Relaxed structures from a DFT study of the aqueous cleavage of the Al-P bond of AlCl2(H2O)-PH2 (a cluster model of AlP) by OH⁻; 3 further explicit waters, hydrolysis

They can include metastable forms and fragments. Learned potentials proposed many of the starting structures.

The reactants' complex (1 Al, 2 Cl, 11 H, 5 O and 1 P atoms, charge -1, singlet), relaxed in B3LYP-D4 in a continuum of water:
20
pbc="F F F"
O -1.062 0.697 1.323
Al -2.11 0.88 -0.087
Cl -3.028 2.872 -0.044
Cl -3.734 -0.596 0.004
P -0.816 0.428 -2.005
O 1.499 1.769 0.949
O 3.116 -0.243 -0.185
O 1.152 -2.06 -0.795
O -0.118 -1.838 1.629
H -0.493 -0.922 1.549
H -1.386 1.015 2.178
H -1.823 0.705 -2.967
H -0.178 1.694 -2.108
H 2.048 1.061 0.546
H 2.452 -0.931 -0.445
H 3.497 0.063 -1.021
H 0.607 1.372 1.062
H 0.594 -1.499 -1.371
H 0.675 -2.05 0.073
H -0.89 -2.417 1.714

The products' complex (1 Al, 2 Cl, 11 H, 5 O and 1 P atoms, charge -1, singlet), relaxed in B3LYP-D4 in a continuum of water:
20
pbc="F F F"
O -0.296 -0.023 0.263
Al 1.435 0.272 0.207
Cl 2.061 1.431 1.951
Cl 2.531 -1.621 0.251
P -0.699 -1 3.53
O -0.191 0.866 -3.23
O -1.755 1.96 -1.036
O -1.167 -1.445 -1.905
O 1.729 1.133 -1.285
H -1.358 1.774 -1.911
H -0.649 -0.351 1.11
H 0.527 -1.629 3.869
H -1.501 -1.798 4.387
H 0.558 0.998 -2.599
H -1.298 1.301 -0.465
H -0.553 0.074 4.445
H -0.861 -1.002 -1.073
H -0.596 -2.223 -1.997
H -0.562 0.003 -2.946
H 2.642 1.281 -1.565

An intermediate (1 Al, 2 Cl, 11 H, 5 O and 1 P atoms, charge -1, singlet), relaxed in B3LYP-D4 in a continuum of water:
20
pbc="F F F"
O -0.151 0.019 -1.834
Al 1.432 -0.19 -1.142
Cl 2.772 1.255 -2.028
Cl 2.206 -2.203 -1.307
P -1.911 -2.155 -0.105
O 1.436 0.167 0.644
O -1.117 2.434 -1.04
O 0.263 -1.543 2.152
O 0.471 2.509 1.148
H -0.788 1.566 -1.397
H -0.836 -0.606 -1.491
H -1.761 -3.507 -0.534
H -3.269 -2.318 0.299
H 1.007 -0.526 1.272
H -0.088 2.53 1.94
H -0.898 3.089 -1.72
H -0.485 -1.849 1.54
H 0.798 -2.337 2.314
H -0.155 2.58 0.377
H 1.075 1.086 0.913

An intermediate (1 Al, 2 Cl, 11 H, 5 O and 1 P atoms, charge -1, singlet), relaxed in B3LYP-D4 in a continuum of water:
20
pbc="F F F"
O -0.709 -0.676 0.485
Al 0.844 -1.03 -0.291
Cl 2.014 0.658 -1.148
Cl 1.873 -3.005 -0.422
P -2.821 0.012 -2.203
O 1.671 -0.823 1.478
O 1.494 1.493 2.678
O -0.073 -1.388 -1.964
O -1.084 1.55 1.925
H -0.999 -0.892 -2.124
H -1.464 -0.62 -0.127
H -2.373 1.105 -3.003
H -3.283 -0.747 -3.318
H 2.573 -1.167 1.578
H 0.545 1.669 2.434
H 2.01 2.172 2.217
H 1.648 0.081 1.935
H 0.422 -1.365 -2.799
H -0.963 0.727 1.371
H -1.323 2.246 1.295
